Calculated properties

- InGaZnO4 (amorphous, low density, 5.24 g/cm³), Zn atom (bonded to 4 O; 2.76 Å from the defect) at an O vacancy (charge 0; the missing O was bonded to 3 In and 1 Zn; nearest metals In at 1.5 Å, In at 2.0 Å, Zn at 2.8 Å, In at 2.8 Å and In at 3.3 Å): r2SCAN meta-GGA (remark: such values missed their lab check; a learned potential made the glass) QCC C_Q for Zn-67 27.3 MHz, asymmetry η_Q of the quadrupole coupling tensor 0.58